- transition state of the gas-phase protolysis MoO2(acac)2 + CH3CH(CH3)OH → MoO2(CH3CH(CH3)O)(acac) + Hacac, singlet path; Hacac: acetylacetone (enol), acac: acetylacetonate: ωB97X-D3(BJ) H-O distance (forming bond) 1.22 Å, Mayer's bond order for the nascent hydrogen-oxygen bond 0.53
- transition state of the gas-phase addition Mo((CH3)3CN)2(N(CH3)2)2 + CH3OH → Mo((CH3)3CNH)((CH3)3CN)(N(CH3)2)2(CH3O), on the S = 0 spin surface: ωB97X-D3(BJ) length of the breaking H–O bond 1.23 Å, MBO(H–O) for the breaking bond 0.46, Mo-O distance (forming bond) 2.36 Å, Mayer's bond order for the nascent molybdenum-oxygen bond 0.44, H-N distance (forming bond) 1.25 Å, Mayer's bond order for the nascent hydrogen-nitrogen bond 0.43